Simulation summary

When BaTeF6 [P2_1/c] is calculated with HSE, the calculated Eg^dir is 6.65 eV, the calculated electronic band gap Eg with SOC included is 6.50 eV and the calculated direct gap Eg,dir with spin-orbit coupling included is 6.50 eV.
We ran r²SCAN on InPt2Mg8 [C2/m] and found that its spectral extent of optical hyperbolicity is 0.00 eV and its mean ε2 over 800–2500 nm (interband only, no Drude term) is 50.